First-principles data

Within r²SCAN, BeWN2 [No. 160] is found to have a total magnetic moment per atom of 0.00 μB per atom.